Mg2TiSiN4 [Pmn21], under biaxial strain of +1% in the (001) plane by HSE06+BSE -> binding energy of the lowest direct exciton 0.621 eV, refractive index at 589 nm with excitons 2.416
Cs2KGaF6 [Fm-3m], +3% [001] uniaxial strain by HSE06+BSE -> binding energy of the lowest direct exciton 1.808 eV, energy of the lowest bright exciton 7.037 eV, refractive index at 589 nm with excitons 1.546
MgO (magnesium oxide) [R3m], in the ZnO lattice by HSE06+BSE -> binding energy of the lowest direct exciton 0.523 eV, energy of the lowest bright exciton 4.758 eV, refractive index at 589 nm with excitons 1.796; vs observed: unstrained MgO (Fm-3m): exciton binding energy = 80 meV, refractive index = 1.74 (mean index)
pyrite-type GeN2, under biaxial strain of +0.5% in the (001) plane by G0W0+BSE -> binding energy of the lowest direct exciton 0.282 eV, refractive index at 589 nm with excitons 2.633